{"formula": "Heusler MnCo2Sn", "xc": "PBEsol+DMFT", "largest local d moment surviving at long times in the paramagnet [Bohr magnetons]": 3.569, "maximum equal-time d-shell moment [Bohr magnetons]": 3.716}
{"formula": "tetragonal Fe1 S4 V4", "sg": "I4/m", "xc": "PBEsol+DMFT", "largest local d moment surviving at long times in the paramagnet [Bohr magnetons]": 2.306, "maximum equal-time d-shell moment [Bohr magnetons]": 2.655}
{"formula": "tetragonal Co1 Fe4 Ga5", "sg": "P4/mmm", "xc": "PBEsol+DMFT", "largest local d moment surviving at long times in the paramagnet [Bohr magnetons]": 0.729, "maximum equal-time d-shell moment [Bohr magnetons]": 1.819, "effective mass enhancement": 1.821}
{"formula": "Mn6Al2O", "sg": "P-3m1", "xc": "PBEsol+DMFT", "largest local d moment surviving at long times in the paramagnet [Bohr magnetons]": 3.357, "maximum equal-time d-shell moment [Bohr magnetons]": 3.562}
{"formula": "rhombohedral Ga1 Pd1 Pt2 Sc4", "sg": "R-3m", "case": "uniaxial strain ε = -1.5% along [0001]", "xc": "PBEsol+DMFT", "largest local d moment surviving at long times in the paramagnet [Bohr magnetons]": 0.015, "maximum equal-time d-shell moment [Bohr magnetons]": 0.740, "effective mass enhancement": 1.002}
{"formula": "RuCo4Ni", "sg": "P3m1", "xc": "PBEsol+DMFT", "largest local d moment surviving at long times in the paramagnet [Bohr magnetons]": 0.820, "maximum equal-time d-shell moment [Bohr magnetons]": 1.630, "effective mass enhancement": 1.983}
{"formula": "monoclinic O8 Rh1 S1 Se1", "sg": "Cm", "case": "at p = 8 GPa", "xc": "PBEsol+DMFT", "largest local d moment surviving at long times in the paramagnet [Bohr magnetons]": 0.837, "maximum equal-time d-shell moment [Bohr magnetons]": 1.424}
{"formula": "monoclinic Pt1 S6 Ti1 V1", "sg": "Cm", "case": "(010)-plane biaxial strain: -2%", "xc": "PBEsol+DMFT", "largest local d moment surviving at long times in the paramagnet [Bohr magnetons]": 0.880, "maximum equal-time d-shell moment [Bohr magnetons]": 1.912, "effective mass enhancement": 1.773}
{"formula": "Pb2HfNbO6", "sg": "Fm-3m", "xc": "PBEsol+DMFT", "largest local d moment surviving at long times in the paramagnet [Bohr magnetons]": 0.368, "maximum equal-time d-shell moment [Bohr magnetons]": 1.457, "effective mass enhancement": 1.297}
{"formula": "tetragonal Ni1 Pd2 Ta1", "sg": "I4/mmm", "xc": "PBEsol+DMFT", "largest local d moment surviving at long times in the paramagnet [Bohr magnetons]": 0.057, "maximum equal-time d-shell moment [Bohr magnetons]": 1.007, "effective mass enhancement": 1.149}
{"formula": "rhombohedral Au1 Co2 Sn4", "sg": "R-3m", "case": "at p = 10 GPa", "xc": "PBEsol+DMFT", "largest local d moment surviving at long times in the paramagnet [Bohr magnetons]": 0.102, "maximum equal-time d-shell moment [Bohr magnetons]": 1.310, "effective mass enhancement": 1.226}
{"formula": "cubic Ni3 Si1", "sg": "Pm-3m", "case": "(110)-plane biaxial strain: -2%", "xc": "PBEsol+DMFT", "largest local d moment surviving at long times in the paramagnet [Bohr magnetons]": 0.074, "maximum equal-time d-shell moment [Bohr magnetons]": 0.999, "effective mass enhancement": 1.456}